Q: What does r2SCAN+rVV10 give for orthorhombic Sr$_3$AlP$_3$ in Cmce, #64?
A: The bulk modulus is 53 GPa.